r2SCAN+rVV10 predicts that monoclinic Tl₄SBrF in P2₁/m, monoclinic has a Br 4p orbital occupancy per atom of 5.4, an occupied Br 4p band center relative to the valence band maximum of -2.44 eV, a F 2p orbital occupancy per atom of 5.6 and an occupied F 2p band center relative to the valence band maximum of -4.63 eV.